First-principles data

Vacancy-mediated silver diffusion in Ti2AlC [#194] (Al-site substitutional–vacancy pair, vacancy also on the Al site) was studied in optB86b-vdW on r²SCAN geometries (remark: the same calculation in r2SCAN missed its lab check; diffusion in real samples may be far faster), where its activation energy of diffusion with equilibrium vacancies (against bulk Al) equals 3.70 eV.
Within r²SCAN+rVV10, a Cl atom (bonded to Hf, and to Si of the surface; one of 3 alike) of intact adsorbed HfCl4 on bare β-Si3N4(0001) (coverage 0.67 per nm²) (remark: the surface is metastable, as it has a lower form; partly dissociated, with a bond stretched by over 18%) is found to have a bond length Cl-Hf of 2.74 Å, a bond length Cl-Si (to the surface) of 2.08 Å and a height above the adsorbate-free surface's top heavy atom of 1.5 Å.